| formula | space group | system | theory | remark | result |
|---|---|---|---|---|---|
| orthorhombic ZrSnTe4 | Cmc21 | uniaxial [010] strain of +2.25% | rev-vdW-DF2 | - | strain energy 1.044 meV/atom; longitudinal stress in uniaxial tension (+) or compression (−) 0.472 GPa |
| monoclinic Cu2Al9 | P21/c | +6.75% [010]/[100] shear strain | r²SCAN | doubtful | strain energy 7.284 meV/atom |
| monoclinic In5GaAl2Sb8 | Cm | +3% biaxial strain parallel to (001) | GGA-PBEsol | doubtful | strain energy 8.861 meV/atom |
| monoclinic SnSi3O8 | C2 | +1.5% biaxial strain parallel to (001) | r²SCAN | - | strain energy 0.055 meV/atom; average in-plane normal stress (+ tensile, − compressive) 0.502 GPa |
| rhombohedral CoNiGe2Si2 | R3m | +1% biaxial strain parallel to (0001) | PET-OMat-S (machine-learned potential) | - | strain energy 1.306 meV/atom; average in-plane normal stress (+ tensile, − compressive) 1.565 GPa |
| rhombohedral Te2Se | R3m | ε_biax = +2.4% in the (0001) plane, all other strains zero | rev-vdW-DF2 | - | strain energy 8.414 meV/atom; average in-plane normal stress (+ tensile, − compressive) 1.801 GPa |
| orthorhombic BaLaCuS2Se | Cmcm | ε_biax = +3% in the (100) plane, all other strains zero | r²SCAN | doubtful | strain energy 13.13 meV/atom |
| delta-AuSn | P63/mmc | uniaxial [0001] strain of +1.5% | GGA-PBEsol | doubtful | strain energy 2.132 meV/atom |
| SiC | P3m1 | +2% uniaxial strain along [1-100], other dimensions held | PET-OMAD-S (machine-learned potential) | - | strain energy 6.074 meV/atom; longitudinal stress in uniaxial tension (+) or compression (−) 9.235 GPa |
| tetragonal Tl2NbO3F | I4mm | uniaxial [100] strain of -0.5% | r²SCAN | - | strain energy 0.232 meV/atom; longitudinal stress in uniaxial tension (+) or compression (−) -0.757 GPa |
| orthorhombic barium metaniobate (BaNb2O6) | Pmma | ε_biax = +1.6% in the (010) plane, all other strains zero | PET-MAD-S 1.6+D3(BJ) (machine-learned potential) | - | strain energy 6.969 meV/atom; average in-plane normal stress (+ tensile, − compressive) 4.819 GPa |
| In4Se3 | Pnnm | +1.8% shear strain between [010] and [001] | GGA-PBEsol | - | strain energy 0.804 meV/atom; shear stress τ 0.530 GPa |
| monoclinic AlInB8P6Sb4 | Pm | uniaxial [010] strain of -1% | PET-OMat-S (machine-learned potential) | - | strain energy 0.982 meV/atom; longitudinal stress in uniaxial tension (+) or compression (−) -1.832 GPa |
| tetragonal LaZnGa3 | I-4m2 | +5.4% [100]/[001] shear strain | PET-MAD-S 1.6 (machine-learned potential) | - | strain energy 7.602 meV/atom; shear stress τ 2.211 GPa |
| GST124 (GeSb2Te4) | - | ultrathin sheet, +2% uniaxial strain along the shortest lattice vector, other dimensions fixed | GGA-PBEsol | - | strain energy 2.170 meV/atom; uniaxial membrane stress (negative in compression) 1.781 N/m |
| tetragonal InGa2 | I4/mmm | uniaxial [100] strain of +1% | HSE06 | doubtful: differences from other cells or methods may come from unequal k-meshes, smearings or other settings | strain energy 0.489 meV/atom; longitudinal stress in uniaxial tension (+) or compression (−) -0.071 GPa |
| SrAl2O4 | P21 | -0.5% biaxial strain in the (010) plane | rigid-ion Morse (force field) | - | strain energy 0.271 meV/atom; average in-plane normal stress (+ tensile, − compressive) -0.647 GPa |
| W4Ir2PtAg | Pmm2 | +1% biaxial strain in the (001) plane, other dimensions held | PET-MAD-S 1.6 (machine-learned potential) | - | strain energy 5.939 meV/atom; average in-plane normal stress (+ tensile, − compressive) 6.076 GPa |
| Hg5ZnSe5Te | P3 | +1% biaxial strain in the (0001) plane | GGA-PBEsol | - | strain energy 1.256 meV/atom; average in-plane normal stress (+ tensile, − compressive) 0.832 GPa |
| monoclinic Co3PtCu4 | P2/m | +1.6% biaxial strain parallel to (001) | EAM (force field) | - | strain energy 2.168 meV/atom; average in-plane normal stress (+ tensile, − compressive) 1.781 GPa |
| tetragonal germanium disulfide (GeS2) | I-42d | uniaxial [001] strain of +1.5% | r²SCAN | - | strain energy 0.295 meV/atom; longitudinal stress in uniaxial tension (+) or compression (−) 0.258 GPa |
| tetragonal Fe3Co3Ni | I4mm | -2.4% biaxial strain parallel to (110) | SevenNet-l3i5 (machine-learned potential) | doubtful: it relaxed to a cell whose proportions differ from the given one's by over 8% | strain energy 15.15 meV/atom; average in-plane normal stress (+ tensile, − compressive) -8.922 GPa |
| delafossite silver aluminate | R-3m | uniaxial [1-100] strain of -2.4% | GGA-PBEsol | - | strain energy 5.680 meV/atom; longitudinal stress in uniaxial tension (+) or compression (−) -6.815 GPa |
| rhombohedral NiSbSn | R-3m | ε_biax = -1.5% in the (0001) plane, all other strains zero | PET-OMAD-S (machine-learned potential) | - | strain energy 5.555 meV/atom; average in-plane normal stress (+ tensile, − compressive) -3.028 GPa |